Computed values

Compound & System & Method & Remark & Lower limit of log10 of the uptake rate on Cu(111) over that on HfO2 (250 °C) & Lower limit of log10 of the uptake rate on Cu(111) over that on HfO2 (400 °C) & Lower limit of log10 of the uptake rate on Cu(111) over that on HfO2 (550 °C) & Upper limit of log10 of the uptake rate on Cu(111) over that on HfO2 (250 °C) & Upper limit of log10 of the uptake rate on Cu(111) over that on HfO2 (400 °C) & Upper limit of log10 of the uptake rate on Cu(111) over that on HfO2 (550 °C) \\
\hline
pair of bare Cu(111) and, as its reference, amorphous HfO$_{2}$ with 6.7 OH/nm² & initial uptake of MoO2Cl2 after the inhibitor pyridine (100 Pa; a layer with a one-molecule gap in each cell wherever it stays), precursor partial pressure 10 Pa & transition-state theory on optB88-vdW//r²SCAN+rVV10 (no better than guessing on published processes) & r2SCAN+rVV10 missed its lab check on sticking probabilities; first steps on ideal surfaces, not a film's selectivity; one patch of a glass that a learned potential made; the limits are for a further step that takes 1 s or no time; this approach missed its lab check on selectivity & -5.7 & -8.2 & -9.6 & 0.0 & -0.1 & -0.3 \\